Computed values

## reduced-density amorphous InGaZnO₄ (ρ = 5.24 g cm⁻³), O atom (neighbours Zn at 1.95 Å (which has 4 O), Zn at 1.95 Å (4 O), In at 2.16 Å (5 O), In at 2.29 Å (4 O); 4.57 Å from the defect) at an O vacancy holding one H (charge 0; as H on metal; the missing O was bonded to 1 In, 1 Ga and 1 Zn; nearest metals Zn at 1.9 Å, In at 2.3 Å, Ga at 3.2 Å, In at 3.7 Å and In at 3.8 Å)
HSE06 on r2SCAN geometries results
remark: a learned potential made the glass; it may ionize in a larger cell; this form is never the stable one in HSE06
Ns↑ − Ns↓ in the atom's PAW sphere: 0.013 electrons
p-electron spin moment of the atom within its PAW sphere: 0.000 electrons